Simulation summary

compound	space group	system	theory	remark	result
CuAu-ordered Ga0.5Al0.5As	P-4m2	As-site Sn, ordered phase of the alloy	DFT-r2SCAN	-	Bader charge of the Sn atom (defect charge -1) -1.10 e
tetragonal perovskite BaTiO3	-	Ba-site Sn	DFT-r2SCAN	the perfect host is probably unstable at 0 K	Bader charge of the Sn atom (defect charge +2) 2.42 e; Bader charge of the Sn atom (defect charge +1) 1.91 e; Bader charge of the Sn atom (defect charge 0) 1.45 e
fluorinated (110) surface of rutile SnO2 bearing 9.3 F atoms per nm²	-	top Sn atom (originally bonded to 5 O and 1 F) carrying 4 CH3 (the surface has 4 F fewer), 1.29 nm² surface cell	r2SCAN+rVV10	a state may be metastable; sensitive to the slab's thickness	Bader charge of the Sn atom 1.61 e; total Bader charge of the ligands -1.43 e; outward displacement of the Sn atom 4.05 Å; number of the Sn atom's remaining bonds to the surface 0.0
(001) facet of SnF4	-	top Sn atom (originally bonded to 6 F) carrying 2 acac (the surface has 2 F fewer), 1.65 nm² surface cell	r2SCAN+rVV10	-	Bader charge of the Sn atom 2.72 e; total Bader charge of the ligands -1.07 e; outward displacement of the Sn atom 1.23 Å; length of the Sn atom's shortest bond to the surface 2.22 Å; number of the Sn atom's remaining bonds to the surface 4